monoclinic HfO2 [P21/c], Sn on Hf's site next to interstitial Li, charge 0, spin 1/2, about C1 symmetry, nucleus: O with 3 Hf at 2.11 to 2.24 Å and 1 Sn at 2.20 Å, 2.2 Å from the atom with the most spin
functional: DFT-HSE06
remark: this charge is never the stable one
principal component of A(¹⁷O) with the smallest absolute value: -60.4 MHz
¹⁷O A-tensor eigenvalue of intermediate magnitude: -60.7 MHz
¹⁷O principal hyperfine coupling constant (largest in magnitude): -84.1 MHz
core contribution to the ¹⁷O Fermi contact term: 5.38 MHz